First-principles data

Formula & Symmetry & Case & Functional & Remark & Formation energy [eV per atom] \\
\hline
HfPd4Zn5 & P4/mmm, #123 & - & r²SCAN+SOC & doubtful: it includes the strain energy of another functional's geometry & -0.50 \\
LiCa5Zn5Sn & Imm2, #44 & - & rVV10 & doubtful: it includes the strain energy of another functional's geometry & -0.31 \\
Pb3SnSe4 & P4/mmm, #123 & - & HSE06 & - & -0.55 \\
Mg4Ir2GeSi & P-6m2, #187 & - & r²SCAN+SOC & doubtful: it includes the strain energy of another functional's geometry & -0.57 \\
ZrSn4S10 & C2/m, #12 & two-dimensional crystal, 1L & PET-OMAD-S+D3(BJ) (machine-learned potential) & - & -0.67 \\
Sc4IrCu2Zn & R-3m, #166 & - & HSE06 & doubtful: it includes the strain energy of another functional's geometry & -0.58 \\
ordered Hf0.5Zr0.5O & P321, #150 & - & optB86b-vdW & doubtful: it includes the strain energy of another functional's geometry & -2.88 \\
VCr5 & Cmmm, #65 & - & TM & doubtful: it includes the strain energy of another functional's geometry & -0.01 \\
Sr3Au2Ga4 & C2/m, #12 & - & HSE06 & doubtful: it includes the strain energy of another functional's geometry & -0.59 \\
Ru12AlGa2 & I4/m, #87 & - & PBEsol & - & -0.01 \\
KOsOBr4 & C2/m, #12 & - & vdW-DF-cx & doubtful & -1.15 \\
ZnCdAs2O7 & P1 & - & PBEsol & - & -1.33 \\
CdSbO3 & R3, #146 & - & HSE06 & - & -1.17 \\
LaAuAl3Ga3 & P4mm & - & PET-OMAD-S (machine-learned potential) & - & -0.37 \\
Nb5Ru6Pd & Immm, #71 & - & LDA & doubtful: it includes the strain energy of another functional's geometry & -0.19 \\
RbLiSnCl6 & P312 & - & SevenNet-l3i5+D3(BJ) (machine-learned potential) & - & -1.54 \\
LaPtRhGe2 & P4/nmm & - & MACE-MPA-0 (machine-learned potential) & - & -0.98 \\
Cs4OBr2 & I4/mmm & - & PBEsol & - & -1.53 \\
Co2NiTe6 & P-31m & - & vdW-DF & doubtful: it includes the strain energy of another functional's geometry & 0.05 \\
Pt5PdCu4 & P4/mmm & - & MACE-MPA-0 (machine-learned potential) & - & -0.12 \\
MnFeAl2 & Fm-3m, #225 & - & optPBE-vdW & - & -0.28 \\
AgTeCl5F & I4mm, #107 & - & PET-MAD-S 1.6 (machine-learned potential) & - & -0.77 \\
Ba2N6BrCl & Pm & - & PBEsol & - & -0.99 \\
La2SnSe5 & Pbam, #55 & - & PBEsol & - & -1.45 \\